Computed values

* *OSiO → *SiO + *O on theta-CuAl₂(001) (Al-terminated): harmonic transition-state theory on r²SCAN+rVV10//rev-vdW-DF2 (remark: the same calculation in rev-vdW-DF2 missed its lab check on barriers) log10(k_rev/s⁻¹) at 300 °C, per site at unit coverages 3.8
* reaction H₂O* + I* → HI* + OH* on Si-terminated tetragonal WSi₂(112): harmonic transition-state theory on r²SCAN+rVV10//rev-vdW-DF2 (remark: the same calculation in rev-vdW-DF2 missed its lab check on barriers) log10(k_rev/s⁻¹) at 300 °C, per site at unit coverages 13.0
* the reaction SiIOCH3* → CH3O* + SiI* on Si-terminated TaSi2(10-12): harmonic transition-state theory on optB88-vdW//rev-vdW-DF2 (remark: the same calculation in rev-vdW-DF2 missed its lab check on barriers) log10(k_rev/s⁻¹) at 300 °C, per site at unit coverages 8.1
* reaction Al(CH3CH(CH2)CH3)2(Cp)* → Al(CH3CH(CH2)CH3)2* + (Cp)* on Al-terminated γ-TiAl(110): harmonic transition-state theory on r²SCAN+rVV10//rev-vdW-DF2 (remark: the same calculation in rev-vdW-DF2 missed its lab check on barriers; no saddle was found on the path; the slab's lower magnetic state isn't used) log10(k_rev/s⁻¹) at 300 °C, per site at unit coverages 5.3, log10 of the reactive sticking coefficient at 300 °C 0.0
* reaction Mo(CH3C(CH2)(CH3)N)* → Mo* + CH3C(CH2)(CH3)N* on Si-terminated tetragonal MoSi2(112): harmonic transition-state theory on RPBE//rev-vdW-DF2 (remark: the surface itself rearranges; no saddle, and the path may rise further) log10(k_rev/s⁻¹) at 300 °C, per site at unit coverages 4.3
* Cl-transfer step from adsorbed SiCl₄ to the Mo(111) surface, SiCl₄* → SiCl₃* + Cl*: harmonic transition-state theory on r²SCAN+rVV10//rev-vdW-DF2 (remark: the same calculation in rev-vdW-DF2 missed its lab check on barriers; it probably has a faster way to split; no saddle, as the path falls straight to the products; a reactant or product has no intact minimum; further bonds break past the saddle) log10(k_rev/s⁻¹) at 300 °C, per site at unit coverages 0.5
* H-H bond scission in adsorbed H₂ to give 2 H* on Rh(111) precovered by 7.9 H nm⁻², cell cross-section 1.01 nm^2: harmonic transition-state theory on rev-vdW-DF2 (remark: this method missed its lab check on clean surfaces' barriers) log10(k_rev/s⁻¹) at 300 °C, per site at unit coverages 8.7, common logarithm of the reaction probability per surface collision from the gas phase at 300 °C, layer blocking not included 0.0
* *AlH(CH₃)₂Br → *Al(CH₃)₂Br + *H on Al₃Ti(110) (Al-terminated): harmonic transition-state theory on RPBE//rev-vdW-DF2 (remark: an adsorbate has partly split) log10(k_rev/s⁻¹) at 300 °C, per site at unit coverages 12.4
* dissociation step *CCC → *C2 + *C on the (111) facet of Al₃Sc terminated by both Al and Sc: harmonic transition-state theory on r²SCAN+rVV10//rev-vdW-DF2 (remark: the same calculation in rev-vdW-DF2 missed its lab check on barriers; an adsorbed atom has sunk below the surface; the surface itself rearranges) log10(k_rev/s⁻¹) at 300 °C, per site at unit coverages -0.4
* the reaction N2* → 2 N* on Al-terminated RuAl(100): harmonic transition-state theory on RPBE//rev-vdW-DF2 log10(k_rev/s⁻¹) at 300 °C, per site at unit coverages -2.8, log10 of the reactive sticking coefficient at 300 °C -14.4
* *NbCl₄ → *NbCl₃ + *Cl on NbSi₂(10-12) (Si-terminated): harmonic transition-state theory on rev-vdW-DF2 (remark: this method missed its lab check on barriers; the surface itself rearranges; the saddle is mainly another motion than the bond's breaking) log10(k_rev/s⁻¹) at 300 °C, per site at unit coverages 5.3
* the reaction NH3* + O* → NH2* + OH* on Si-terminated CoSi2(111): harmonic transition-state theory on r²SCAN+rVV10//rev-vdW-DF2 (remark: the same calculation in rev-vdW-DF2 missed its lab check on barriers) log10(k_rev/s⁻¹) at 300 °C, per site at unit coverages 6.8
* cleavage of adsorbed HCHO into adsorbed HCO and one H adatom on the Si-terminated (021) face of TiSi₂ in the C49 structure (lattice constants ordered a < c < b): harmonic transition-state theory on RPBE//rev-vdW-DF2 log10(k_rev/s⁻¹) at 300 °C, per site at unit coverages 6.0, log10 of the reactive sticking coefficient at 300 °C -4.0
* H-transfer step from adsorbed IrH(CO)₄ to the Ir(111) surface, IrH(CO)₄* → Ir(CO)₄* + H*: harmonic transition-state theory on r²SCAN+rVV10//rev-vdW-DF2 (remark: the same calculation in rev-vdW-DF2 missed its lab check on barriers; a ligand is bound by another atom than usual; it probably has a faster way to split; only an estimate, as no saddle converged; a reactant or product has no intact minimum) log10(k_rev/s⁻¹) at 300 °C, per site at unit coverages 7.8
* the reaction NH3* + F* → NH2* + HF* on Al-terminated Al3Ta(110): harmonic transition-state theory on rev-vdW-DF2 (remark: this method missed its lab check on barriers) log10(k_rev/s⁻¹) at 300 °C, per site at unit coverages 8.9
* the reaction RuCl2(CO)2* → RuCl2(CO)* + CO* on Ru(0001) precovered with 9.8 O per nm², 1.02 nm² cell: harmonic transition-state theory on optB88-vdW//rev-vdW-DF2 (remark: the same calculation in rev-vdW-DF2 missed its lab check on clean surfaces' barriers; the layer rearranges into a higher form than its reference, and a lower one may exist; the barrier may be too high, as the path starts above the reactants' lowest state) log10(k_rev/s⁻¹) at 300 °C, per site at unit coverages 2.0
* Si₂H₆* → 2 SiH₃* on Si-terminated Mo₅Si₃(110): harmonic transition-state theory on RPBE//rev-vdW-DF2 (remark: it probably has a faster way to split; a reactant or product has no intact minimum) log10(k_rev/s⁻¹) at 300 °C, per site at unit coverages -3.4
* the reaction Mo((CH3)3CNH2)(NH)* → Mo(NH)* + (CH3)3CNH2* on Mo/N-terminated β-Mo2N(001): harmonic transition-state theory on RPBE//rev-vdW-DF2 (remark: the program warned about an electronic state; no saddle, and the path may rise further) log10(k_rev/s⁻¹) at 300 °C, per site at unit coverages 9.0
* reaction Cu(cod)* + O* → Cu(cyclo[CH2CH2CHCHCH2CHCHCH])* + OH* on Cu(111), cod: 1,5-cyclooctadiene: harmonic transition-state theory on optB88-vdW//rev-vdW-DF2 (remark: the same calculation in rev-vdW-DF2 missed its lab check on barriers) log10(k_rev/s⁻¹) at 300 °C, per site at unit coverages 9.9
* W(CO)₆ + O → W(CO)₅ + CO₂ reaction with all species adsorbed on W(110): harmonic transition-state theory on RPBE//rev-vdW-DF2 (remark: DFT didn't follow the whole path) log10(k_rev/s⁻¹) at 300 °C, per site at unit coverages -11.0